Computed values

the tetragonal Fr2NbSeBr5(1 0 0) surface (I4mm, no. 107) (15.1 Å thin film) was studied in r²SCAN, where its VBM depth below vacuum equals 6.30 eV.
K substituting for Li in a sheet of Li2PdI6 (1 in 8) was studied in r2SCAN+rVV10, where its VBM depth below vacuum equals 6.50 eV.
The Ga_Sn defect in a sheet of SnSe (1 out of 18) was studied in r²SCAN, where its VBM depth below vacuum equals 4.26 eV.
the monoclinic Al2Te3(0 1 0) surface (Cc, no. 9) (12.7 Å thin film) was studied in HSE06, where its VBM depth below vacuum equals 5.56 eV.